Calculated properties

| Compound | Symmetry | System | Method | Result |
|---|---|---|---|---|
| ordered W₀.₅Mo₀.₅Pt | P4/mmm | - | DFT (PBEsol) | formation energy -0.26 eV atom⁻¹ |
| magnesium orthotitanate | Imma | - | SevenNet-l3i5 (machine-learned potential) | cell volume per atom 11.1 A^3/atom |
| ilmenite-type zinc metasilicate | R3̄ | - | rigid-ion Morse (force field) | lowest zone-centre optic mode frequency (negative when imaginary) 153.5 1/cm |
| ZnNiPtHf | F4̄3m | +1% biaxial strain in the (111) plane | MS-B86bl | DOS near EF (about ±0.2 eV) 0.551 states/eV per atom; average Fermi velocity 5.218 10⁵ m/s; energy relative to the unstrained structure 2.762 meV/atom; average in-plane normal stress (+ tensile, − compressive) 2.455 GPa |